compound; symmetry; system; method; remark; surface formation energy [J/m^2]
Zn2GaPN4 (100); I-4; thickness t = 8.9 Å; vdW-DF2; doubtful: it includes the strain energy of another functional's geometry; 2.59